First-principles data

MnPt$_5$Sb (manganese platinum antimonide) (P4/mmm); r2SCAN; density of states at the Fermi level with spin-orbit coupling: 0.45 per eV per atom
K2TaWO6 (Fm-3m); r2SCAN+U; average K Bader charge: 0.84 e; average Ta Bader charge: 2.91 e; average W Bader charge: 2.97 e; average O Bader charge: -1.26 e